Calculated properties

HSE06 on r2SCAN+rVV10 geometries gives the (010) 180° domain wall in orthorhombic Pca21 HfO<sub>2</sub> (with the tetragonal pattern kept and the polar layers shifted by half a cell) (remark: not checked against measurements) a domain wall energy of 348.4 mJ/m² and a barrier for the whole wall to move one step, with oxygen staying in its cation tetrahedron of 29.8 mJ/m².